First-principles data

## amorphous SnO2 network, reaction Sn-O + NH3 → Sn-NH2 + H-O of one molecule with one Sn-O bond, at the transition state for one representative 2.06 Å Sn–O bond, attacked Sn coordinated by 5 O, leaving O by 3 Sn at 119° and 131° to that bond
r2SCAN+rVV10 results
remark: a learned potential made the glass; other bonds change too
net atomic charge on the attacked Sn (Bader): 2.51 e
Bader effective charge of the departing O atom: -1.30 e
net atomic charge of the molecule's N from Bader analysis: -1.48 e
AIM charge on the hydrogen atom being transferred: 0.60 e